Calculated properties

At the r2SCANh level, Zn15Ge17As8P24 in P1, #1 (treated as non-magnetic) shows a V/N of 20.6 A^3/atom.